Compound & Symmetry & Functional & Phonon-corrected volume V at 300 K from the r2SCAN meta-GGA [Å³ per atom] \\
\hline
YZrAs2 & R-3m & r²SCAN, at 300 K with vibrations & 22.44 \\
Ba31O30(OH)Br & P1 & r²SCAN, at 300 K with vibrations & 21.85 \\